formula & symmetry & functional & result \\
\hline
CrNa$_{2}$Sb$_{2}$S$_{6}$ & C2/m & r2SCAN & average partial charge on sodium by Bader partitioning 0.86 e; average partial charge on chromium by Bader partitioning 1.43 e; average partial charge on antimony by Bader partitioning 1.37 e; average partial charge on sulfur by Bader partitioning -0.98 e \\
CaMnO2 & Fd-3m & r2SCAN+U & average Bader volume of Ca 11.0 Å3; average Bader volume of Mn 10.3 Å3; average Bader volume of O 13.9 Å3 \\